Calculated properties

PBE+D3(BJ) predicts that monoclinic ScB₇N₈ (Cm, no. 8) has a ΔEf of -1.11 eV atom⁻¹.

DFT (PBE) predicts that VMoN2 (P-3m1) (P-3m1 order with 12% unlike pairs) (remark: doubtful: it includes the strain energy of another functional's geometry) has a ΔEf of -0.77 eV atom⁻¹.

DFT-LDA predicts that monoclinic HfNbO₄ (P2₁, no. 4) has a ΔEf of -3.49 eV atom⁻¹.

DFT (PBE) predicts that cubic ordered Sn₀.₅Ge₀.₅Te (Fd-3m, no. 227) (remark: doubtful: it includes the strain energy of another functional's geometry) has a ΔEf of -0.16 eV atom⁻¹.

DFT (PBE) predicts that tetragonal Ba₂AlTaO₆ (P4/mmm, no. 123) has a ΔEf of -2.94 eV atom⁻¹.

DFT (PBE) predicts that tetragonal ordered GaP₀.₈As₀.₂ (I-4m2, no. 119) has a ΔEf of -0.41 eV atom⁻¹.

PET-MAD-S 1.6 (machine-learned potential) predicts that CdCuPF (P-6m2) has a ΔEf of -0.74 eV atom⁻¹.

SevenNet-l3i5+D3(BJ) (machine-learned potential) predicts that Hf2ZrSi3O12 (P1) has a ΔEf of -3.01 eV atom⁻¹.

r2SCAN meta-GGA gives TaNbN2 (Pmm2) (remark: doubtful: it includes the strain energy of another functional's geometry) a ΔEf of -1.37 eV atom⁻¹.

DFT (PBE) predicts that tetragonal Ca₄ZnBi (P4mm, no. 99) has a ΔEf of -0.41 eV atom⁻¹.

DFT (PBE) predicts that GaAlNSb (Pmm2) has a ΔEf of -0.13 eV atom⁻¹.

MACE-MPA-0 (machine-learned potential) predicts that tetragonal Cr₆ZnGeC₂ (P4/mmm, no. 123) has a ΔEf of 0.03 eV atom⁻¹.

PET-OMat-S (machine-learned potential) gives trigonal Ni₃Pd (P-3m1, no. 164) a ΔEf of 0.10 eV atom⁻¹.

r2SCAN meta-GGA gives PbCdS2 (Pmn21) (remark: doubtful: it includes the strain energy of another functional's geometry) a ΔEf of -0.64 eV atom⁻¹.

DFT (PBE) gives monoclinic WSnS₄ (P2/m, no. 10) (remark: doubtful: it includes the strain energy of another functional's geometry) a ΔEf of -0.41 eV atom⁻¹.

vdW-DF2 gives rhombohedral TiNbCSi (R3m, no. 160) (remark: doubtful: it includes the strain energy of another functional's geometry) a ΔEf of -0.41 eV atom⁻¹.

r2SCAN+rVV10 gives cubic TaOs₂Al (Fm-3m, no. 225) a ΔEf of -0.67 eV atom⁻¹.

DFT (PBEsol) predicts that rhombohedral MnNi₂TiO₆ (R3, no. 146) has a ΔEf of -1.79 eV atom⁻¹.

DFT (PBE) predicts that WGeSi2O8 (P3m1) has a ΔEf of -1.98 eV atom⁻¹.

r2SCAN meta-GGA gives a sheet of SnO (remark: doubtful: it includes the strain energy of another functional's geometry) a ΔEf of -1.29 eV atom⁻¹.

PET-OMat-S (machine-learned potential) predicts that Ga6AlAs3Sb4 (R3m) has a ΔEf of -0.20 eV atom⁻¹.

PET-OMat-S (machine-learned potential) predicts that monoclinic Ni₂Pt₂GeSi₃ (Pm, no. 6) has a ΔEf of -0.50 eV atom⁻¹.

DFT-LDA predicts that trigonal Hg₂Sb₂Te₅ (P3m1, no. 156) (P3m1 order with 29% unlike pairs) (remark: doubtful: it includes the strain energy of another functional's geometry) has a ΔEf of -0.08 eV atom⁻¹.

DFT (PBE) predicts that orthorhombic TbCo₆Al₆ (Immm, no. 71) has a ΔEf of -0.43 eV atom⁻¹.

DFT (PBE) predicts that cubic ordered Hf₀.₂₅Zr₀.₇₅Se₂ (P-43m, no. 215) (remark: doubtful: it includes the strain energy of another functional's geometry) has a ΔEf of -1.14 eV atom⁻¹.

PBE+U gives Gd3YO6 (R-3) a ΔEf of -3.90 eV atom⁻¹.

PET-MAD-S 1.6 (machine-learned potential) gives TiPdSi2 (Pmc21) a ΔEf of -0.48 eV atom⁻¹.

PET-OMat-S (machine-learned potential) predicts that monoclinic Sc₂BN₃ (C2/m, no. 12) has a ΔEf of -1.13 eV atom⁻¹.

r2SCAN+D3(BJ) predicts that trigonal InAlAsSb (P3m1, no. 156) (remark: doubtful: it includes the strain energy of another functional's geometry) has a ΔEf of -0.31 eV atom⁻¹.

DFT-LDA gives LiF (Fm-3m) a ΔEf of -3.13 eV atom⁻¹. Measurements on it find a formation enthalpy of -147.45 kcal/mol (single crystal, 298.15 K).

DFT (PBEsol) predicts that trigonal Mg₂Cd₂HgTe₅ (P3m1, no. 156) (remark: doubtful: it includes the strain energy of another functional's geometry) has a ΔEf of -0.49 eV atom⁻¹.

MACE-MPA-0+D3(BJ) (machine-learned potential) gives orthorhombic HfZrGe₂O₈ (Cmm2, no. 35) a ΔEf of -2.69 eV atom⁻¹.